Computed values

With rev-vdW-DF2, we obtain for Sn2TeS2 in R-3m a theoretical density of 5.55 g/cc, an energy relative to the most stable decomposition products of 154 meV/atom and an electronic density of states at the Fermi level N(EF) of 0.57 per eV per atom.

Calculations on Ag1 Br3 Sn1 in Cm with r2SCAN+rVV10 yield a theoretical density of 5.14 g/cc and a crystal binding energy relative to isolated atoms of 2.85 eV atom⁻¹.

Calculations on Be26 P16 Si3 in C222 with DFT (r2SCAN) yield a theoretical density of 2.25 g/cc and a crystal binding energy relative to isolated atoms of 3.96 eV atom⁻¹.

Calculations on Fe1 Ga1 Ir2 in Cmcm with DFT (r2SCAN) yield a theoretical density of 15.54 g/cc, an energy relative to the most stable decomposition products of 18 meV/atom, a crystal binding energy relative to isolated atoms of 5.77 eV atom⁻¹ and an electronic density of states at the Fermi level N(EF) of 0.29 per eV per atom.

With r2SCAN+U+rVV10, we obtain for Hf1 O5 V2 in Cmcm a theoretical density of 6.14 g/cc and an energy relative to the most stable decomposition products of 61 meV/atom.

Calculations on Bi2 Sn1 Zn1 in I4̄2d with r2SCAN+rVV10 yield a theoretical density of 7.34 g/cc, an energy relative to the most stable decomposition products of 76 meV/atom, a crystal binding energy relative to isolated atoms of 2.48 eV atom⁻¹ and an electronic density of states at the Fermi level N(EF) of 0.05 per eV per atom.

Calculations on ruthenium diantimonide (RuSb₂) in I4/mcm (no spin) with r2SCAN+rVV10 yield a theoretical density of 9.57 g/cc, a crystal binding energy relative to isolated atoms of 4.10 eV atom⁻¹ and an electronic density of states at the Fermi level N(EF) of 0.447 per eV per atom. Experimentally, RuSb2 (loellingite, Pnnm) has a density of 9.063 g/cm³ (298 K).

With DFT (r2SCAN), we obtain for scandium fluoride (ScF₃) in P3₁21 a theoretical density of 3.33 g/cc, an energy relative to the most stable decomposition products of 132 meV/atom and a crystal binding energy relative to isolated atoms of 5.79 eV atom⁻¹. Measurements on ScF3 (Pm-3m) find a density of 2.5 g/cm³ and a cohesive energy of 5.86 eV per atom (heats of formation).

Calculations on SrNbWO6 in P-1 with DFT (r2SCAN) yield a theoretical density of 6.53 g/cc, an energy relative to the most stable decomposition products of 49 meV/atom, a crystal binding energy relative to isolated atoms of 6.52 eV atom⁻¹ and an electronic density of states at the Fermi level N(EF) of 0.16 per eV per atom.

With DFT (r2SCAN), we obtain for YIn3O3 in P-3m1 (no spin) a theoretical density of 5.80 g/cc, a crystal binding energy relative to isolated atoms of 4.67 eV atom⁻¹ and an electronic density of states at the Fermi level N(EF) of 0.168 per eV per atom.

Calculations on M-type hexaferrite BaFe₁₂O₁₉ with r2SCAN+U yield a theoretical density of 5.26 g/cc and an energy relative to the most stable decomposition products of 0 meV/atom. When it is measured, the density is 5.295 g/cm³ (M-type).

Calculations on manganese telluride (MnTe) in P3̄m1 with r2SCAN+rVV10 yield a theoretical density of 5.06 g/cc and a crystal binding energy relative to isolated atoms of 3.53 eV atom⁻¹. In the lab, MnTe (P63/mmc) shows a cohesive energy of 585 kJ/mol (heats of formation). In the lab, MnTe (hexagonal, P63/mmc) shows a density of 6 g/cm³ (298 K).